DFT results

| crystal | case | method | remark | result |
|---|---|---|---|---|
| Er-substituted polar orthorhombic ZrO₂ with Er on 12.5% of cation sites and 3.12% of the O sites vacant to compensate it | zero pressure, one Zr₂₈Er₄O₆₂ SQS | GGA-PBEsol | not checked against measurements; a more distorted form of the stress-free polar phase is lower | bulk modulus (Voigt–Reuss–Hill average) 203 GPa; G_H 87 GPa |
| (101) surface of α-cristobalite SiO₂ with 4.9 Q³ silanols/nm² | band of the Mo-Cl stretch of Cl bonded to Mo (mixed with the skeletal bend at Mo bonded to three Cl and two O; one mode per cell) at the reacting site after the step O-MoCl4* + H2O → O-MoCl3(OH)* + HCl (earlier: MoCl5 binds at O-H and loses Cl as HCl), cell area 1.6 nm² | rev-vdW-DF2 | the product may have lower forms | average length of the stretching bonds 2.273 Å |